Ba2CaPd (Pnna, #52) was studied in r2SCAN, where its Ba-5d N(EF) per eV per Ba atom equals 0.50, its Ca-3d N(EF) per eV per Ca atom equals 0.19 and its Pd-4d N(EF) per eV per Pd atom equals 0.022.

Ti3NiAl2O (Fd-3m, #227) was studied in r2SCAN, where its Ti-3d N(EF) per eV per Ti atom equals 0.91, its Ni-3d N(EF) per eV per Ni atom equals 0.47, its Al-3p N(EF) per eV per Al atom equals 0.11 and its O-2p N(EF) per eV per O atom equals 0.053.

Within r2SCAN, ZrMnFe (Amm2, #38) is found to have a Zr-4d N(EF) per eV per Zr atom of 0.53, a Mn-3d N(EF) per eV per Mn atom of 0.51 and a Fe-3d N(EF) per eV per Fe atom of 0.44.

Within r2SCAN, Nb3Mn2Al3 (Immm, #71) is found to have a Nb-4d N(EF) per eV per Nb atom of 0.70, a Mn-3d N(EF) per eV per Mn atom of 0.55 and an Al-3p N(EF) per eV per Al atom of 0.18.

Within r2SCAN, La2Cu3GaSn4 (P-4m2, #115) is found to have a La-5d N(EF) per eV per La atom of 0.28, a La-4f N(EF) per eV per La atom of 0.10, a Cu-3d N(EF) per eV per Cu atom of 0.065, a Ga-4s N(EF) per eV per Ga atom of 0.095, a Ga-4p N(EF) per eV per Ga atom of 0.095 and a Sn-5s N(EF) per eV per Sn atom of 0.029.

Within r2SCAN, ZrAgZn14 (Amm2, #38) is found to have a Zr-4d N(EF) per eV per Zr atom of 0.94, an Ag-4d N(EF) per eV per Ag atom of 0.038 and a Zn-3d N(EF) per eV per Zn atom of 0.007.

Within r2SCAN, La5Mg4Ga (P4/mmm, #123) is found to have a La-5d N(EF) per eV per La atom of 1.10, a La-4f N(EF) per eV per La atom of 0.11, a Ga-4s N(EF) per eV per Ga atom of 0.035 and a Ga-4p N(EF) per eV per Ga atom of 0.53.

Sr2Mg3Zn (R-3m, #166) was studied in r2SCAN, where its Sr-4d N(EF) per eV per Sr atom equals 1.22 and its Zn-3d N(EF) per eV per Zn atom equals 0.005.

Within r2SCAN, Rh2CoAl (P4/mmm, #123) is found to have a Rh-4d N(EF) per eV per Rh atom of 0.41, a Co-3d N(EF) per eV per Co atom of 1.16 and an Al-3p N(EF) per eV per Al atom of 0.10.

LaMgAgAl (F-43m) was studied in r2SCAN, where its La-5d N(EF) per eV per La atom equals 0.68, its La-4f N(EF) per eV per La atom equals 0.090, its Ag-4d N(EF) per eV per Ag atom equals 0.049 and its Al-3p N(EF) per eV per Al atom equals 0.49.

Within r2SCAN, CuInTiSe3 (P21/m) is found to have a Cu-3d N(EF) per eV per Cu atom of 0.005, an In-5s N(EF) per eV per In atom of 0.011, an In-5p N(EF) per eV per In atom of 0.006, a Ti-3d N(EF) per eV per Ti atom of 0.17 and a Se-4p N(EF) per eV per Se atom of 0.014.

Ca2Pd6Bi (C2/m) was studied in r2SCAN, where its Ca-3d N(EF) per eV per Ca atom equals 0.21, its Pd-4d N(EF) per eV per Pd atom equals 0.33, its Bi-6s N(EF) per eV per Bi atom equals 0.080 and its Bi-6p N(EF) per eV per Bi atom equals 0.72.

Within r2SCAN, Mg6AgSn5 (Cmmm) is found to have an Ag-4d N(EF) per eV per Ag atom of 0.039, a Sn-5s N(EF) per eV per Sn atom of 0.051 and a Sn-5p N(EF) per eV per Sn atom of 0.41.

La2Pt3GaGe4 (P-4m2, #115) was studied in r2SCAN, where its La-5d N(EF) per eV per La atom equals 0.48, its La-4f N(EF) per eV per La atom equals 0.099, its Pt-5d N(EF) per eV per Pt atom equals 0.20, its Ga-4s N(EF) per eV per Ga atom equals 0.083, its Ga-4p N(EF) per eV per Ga atom equals 0.16 and its Ge-4s N(EF) per eV per Ge atom equals 0.053.

Ag6Au5Sb (Immm, #71) was studied in r2SCAN, where its Ag-4d N(EF) per eV per Ag atom equals 0.043, its Au-5d N(EF) per eV per Au atom equals 0.076, its Sb-5s N(EF) per eV per Sb atom equals 0.055 and its Sb-5p N(EF) per eV per Sb atom equals 0.55.

Within r2SCAN, NiRh6Pt (C2/m, #12) is found to have a Ni-3d N(EF) per eV per Ni atom of 1.29, a Rh-4d N(EF) per eV per Rh atom of 1.26 and a Pt-5d N(EF) per eV per Pt atom of 1.01.

Mg4Pt15Sn (P4/mmm, #123) was studied in r2SCAN, where its Pt-5d N(EF) per eV per Pt atom equals 0.86, its Sn-5s N(EF) per eV per Sn atom equals 0.081 and its Sn-5p N(EF) per eV per Sn atom equals 0.16.

Ca3La2Ir2 (C2/m, #12) was studied in r2SCAN, where its Ca-3d N(EF) per eV per Ca atom equals 0.26, its La-5d N(EF) per eV per La atom equals 0.51, its La-4f N(EF) per eV per La atom equals 0.033 and its Ir-5d N(EF) per eV per Ir atom equals 0.12.

Within r2SCAN, Ti12ZnGa3 (P4/mmm) is found to have a Ti-3d N(EF) per eV per Ti atom of 1.03, a Zn-3d N(EF) per eV per Zn atom of 0.017, a Ga-4s N(EF) per eV per Ga atom of 0.012 and a Ga-4p N(EF) per eV per Ga atom of 0.17.

Ca2CoGa4Ge2 (I4/mmm, #139) was studied in r2SCAN, where its Ca-3d N(EF) per eV per Ca atom equals 0.15, its Co-3d N(EF) per eV per Co atom equals 0.24, its Ga-4s N(EF) per eV per Ga atom equals 0.038, its Ga-4p N(EF) per eV per Ga atom equals 0.17, its Ge-4s N(EF) per eV per Ge atom equals 0.012 and its Ge-4p N(EF) per eV per Ge atom equals 0.27.

YMnNi4 (Cmmm) was studied in r2SCAN, where its Y-4d N(EF) per eV per Y atom equals 0.44, its Mn-3d N(EF) per eV per Mn atom equals 0.31 and its Ni-3d N(EF) per eV per Ni atom equals 0.50.

Within r2SCAN, YScRuIn (P4mm, #99) is found to have an Y-4d N(EF) per eV per Y atom of 0.42, a Sc-3d N(EF) per eV per Sc atom of 0.30, a Ru-4d N(EF) per eV per Ru atom of 0.28, an In-5s N(EF) per eV per In atom of 0.023 and an In-5p N(EF) per eV per In atom of 0.37.

ZrPdCuZn (F-43m, #216) was studied in r2SCAN, where its Zr-4d N(EF) per eV per Zr atom equals 1.62, its Pd-4d N(EF) per eV per Pd atom equals 0.28, its Cu-3d N(EF) per eV per Cu atom equals 0.22 and its Zn-3d N(EF) per eV per Zn atom equals 0.011.

Within r2SCAN, CaLa2Sn (P4/mmm, #123) is found to have a Ca-3d N(EF) per eV per Ca atom of 0.48, a La-5d N(EF) per eV per La atom of 1.41, a La-4f N(EF) per eV per La atom of 0.12, a Sn-5s N(EF) per eV per Sn atom of 0.008 and a Sn-5p N(EF) per eV per Sn atom of 0.21.